Computed values

Formula & Space group & System & Theory & Remark & Result \\
\hline
Zn4TaNbO9 & P3c1 & - & WC & - & computed bandgap 2.9 eV \\
Ag2CuAsS4 & C2 & - & DFT (r2SCAN) & - & V/N 21 A^3/atom \\
WC-type NbN & P-6m2 & +3% shear strain between [0001] and [11-20] & DFT (LDA) & - & DOS near E$_F$ (about ±0.2 eV) 0.133 states/eV per atom; strain-induced change in total energy 7.347 meV/atom; τ 7.392 GPa \\
InB$_2$Sb$_3$ & Imm2, orthorhombic & - & DFT-PBEsol & - & V/N 22 A^3/atom \\
C10H24Cu2N4O8 & P-1 & at 2 GPa & MVS & not the ground state; doubtful & average electron effective mass 2.93 mₑ \\
Ta$_8$CP$_3$ & P422, tetragonal & - & SevenNet-l3i5 (machine-learned potential) & - & elastic stiffness constant C$_{44}$ 88.22 GPa; VRH Poisson's ratio 0.339; polycrystalline longitudinal sound velocity 4.861 km s⁻¹; v$_t$ (polycrystal) 2.400 km s⁻¹; Debye temperature from elastic constants 324.3 K \\
C$_{14}$H$_8$Hg$_2$I$_4$S$_6$ & P$\bar{1}$, triclinic & - & HSE06+D3 & - & computed bandgap 2.7 eV \\
SrMgGa$_4$ & P$\bar{6}$m2, hexagonal & - & PET-OMat-S (machine-learned potential) & - & bulk elastic modulus 34 GPa \\
Ca$_2$MnI$_6$ & R$\bar{3}$, rhombohedral & - & r²SCAN+rVV10 & doubtful & directionally averaged hole effective mass (harmonic mean) 2.793 mₑ \\
C$_6$H$_6$IP & P2$_1$/m, monoclinic & uniaxial ε_[010] = -2.4%, ε$_⊥$ = 0 & rVV10 & - & directionally averaged hole effective mass (harmonic mean) 2.606 mₑ; strain-induced change in total energy 0.465 meV/atom; σ$_{uniaxial}$ (tensile > 0) -0.488 GPa \\
NaClF$_6$ & R$\bar{3}$, rhombohedral & - & hybrid DFT (HSE06) & - & absorption edge at α = 10 μm⁻¹ 4.247 eV; reflectance (589 nm) 8.039 %; refractive index n (λ = 589 nm) 1.792; 589 nm extinction coefficient 0.000 \\
TaMn$_4$Au & F$\bar{4}$3m, cubic & - & hybrid DFT (HSE06) & doubtful; without LO-TO splitting & maximum zone-center phonon frequency (no LO-TO splitting) 397 cm⁻¹ \\